Calculated properties

## Ga3AlN4 in Cm
DFT (r2SCAN) results
mean atomic volume: 11.1 Å³ per atom

## monoclinic ZrLi2S3 in C2/m, #12
r2SCAN+D4 results
mean atomic volume: 17.8 Å³ per atom

## monoclinic V3GaO8 in Cm, #8
r2SCAN+rVV10 results
mean atomic volume: 11.2 Å³ per atom

## tetragonal ZnSc4S2 in I4/mmm, #139
DFT (r2SCAN) results
mean atomic volume: 19.5 Å³ per atom